Computed values

LAK on r²SCAN geometries predicts that a Ga atom (neighbours O at 1.79, 1.83 and 1.88 Å; H at 1.64 Å; nearest metal Ga at 2.94 Å; 1.64 Å from the defect) at an O vacancy holding one H (charge -1; as H on metal; the missing O was bonded to 1 In, 2 Ga and 1 Zn; nearest metals Zn at 1.8 Å, Ga at 2.2 Å, Ga at 2.4 Å, In at 2.5 Å and Ga at 2.9 Å) in a-InGaZnO4 (remark: such values missed their lab check; a learned potential made the glass; it may ionize in a larger cell; metals trap two of the electrons, and in HSE06 such forms are almost never as stable as charge +1; includes a lasting rearrangement of the glass) has a quadrupole coupling C_Q of ⁷¹Ga of 19.3 MHz and a field-gradient asymmetry η of 0.53.